formula	symmetry	case	theory	HSE06 mean hole effective mass without spin-orbit coupling [m_e]
Ra2HfO4	I4/mmm	carriers: holes	HSE06 without spin-orbit coupling, averaged at 300 K, over all directions	1.29